Computed values

crystal & system & theory & remark & Hf 4f7/2 core-level shift with respect to the substrate line [eV] \\
\hline
hydroxylated m-HfO2(-111) with terminal and bridging OH coverages of 2.3 and 2.3 nm⁻² & Hf atom (in Cl3Hf; bonded to 3 Cl, and to 3 O of the surface) of the adsorbed product of the step O-H* + HfCl4 → O-HfCl3* + HCl, surface coverage 0.76 nm⁻² & HSE06 ΔSCF on r2SCAN+rVV10 geometries & its lab check passed, but had no case like this; the product may have lower forms; less sure for a transition metal in a compound & 0.68 \\